{"formula": "wurtzite gallium nitride", "sg": "P63mc, #186", "case": "arsenic-on-nitrogen substitution next to a beryllium-on-gallium substitution, charge 0, spin 1/2, about Cs symmetry, nucleus: Ga with 3 N at 1.92 to 1.93 Å and 1 As at 2.30 Å, 2.3 Å from the atom with the most spin", "xc": "r²SCAN on HSE06 geometries", "remark": "the isotropic part lacks core polarization; in a test radical the isotropic part was over 25% off the all-electron value", "Fermi contact term for ⁶⁹Ga [MHz]": -39.2, "anisotropic part (A∥ − a_iso)/2 of the ⁶⁹Ga hyperfine interaction [MHz]": 4.55}
{"formula": "beta-gallium oxide", "sg": "C2/m, #12", "case": "lithium-on-gallium substitution next to a zinc-on-gallium substitution, charge 0, spin 1/2, on the Ga site with 4 O at a mean 1.84 Å and the Ga site with 4 O at a mean 1.84 Å, about C1 symmetry, nucleus: Ga with 6 O at 1.96 to 2.09 Å, 3.28 Å from the atom with the most spin", "xc": "DD-PBE0 on HSE06 geometries", "remark": "the isotropic part lacks core polarization", "Fermi contact term for ⁶⁹Ga [MHz]": -29.8, "anisotropic part (A∥ − a_iso)/2 of the ⁶⁹Ga hyperfine interaction [MHz]": -0.28}